Calculated properties

r²SCAN predicts that a regular C-C bond with added S near the interface of SiO2 on the polar faces of 4H-SiC (model 4) (1.1 Å into the 4H-SiC from interface 1, the Si face, (0001), of 4H-SiC against SiO2) (remark: one site in one model; one charge is only metastable; the defect moves or rebonds away from this site; the same calculation in HSE06 missed its lab check) has an E<sub>t</sub> − E<sub>v</sub> (+2/+1), 4H-SiC of -0.24 eV, an E<sub>t</sub> − E<sub>v</sub> (+2/0), 4H-SiC of -0.26 eV, an E<sub>t</sub> − E<sub>v</sub> (+1/0), 4H-SiC of -0.28 eV, an E<sub>t</sub> − E<sub>v</sub> (0/-1), 4H-SiC of 3.83 eV and an E<sub>t</sub> − E<sub>v</sub> (0/-2), 4H-SiC of 3.46 eV.
r²SCAN gives a Si vacancy near the interface of Al2O3 on 4H-SiC(0001) (0.8 Å into the 4H-SiC from interface 1, the Si face, (0001), of 4H-SiC against Al2O3, at a site bonded to 3 C + 1 O) (remark: one site in one model; a metastable level in HSE06; the defect moves or rebonds away from this site; includes a wider rearrangement of the stack; a broken-symmetry spin state; the same calculation in HSE06 missed its lab check) an E<sub>t</sub> − E<sub>v</sub> (0/-1), 4H-SiC of 0.79 eV.